Simulation summary

Crystal	Space group	Method	Density of states effective mass for electrons [m_0]	Electron effective density of states (Nc) at 300 K [cm⁻³]	Spacing of the two lowest conduction bands in the spin channel of the CBM [eV]	Hole mass [m_0]	Valence band DOS mass [m_0]	Effective density of states in the valence band at 300 K [cm⁻³]
Mo3SeCl7	P3m1, No. 156	r2SCAN+U+rVV10	4.7	2.6e+20	0.10	11	5.9	3.6e+20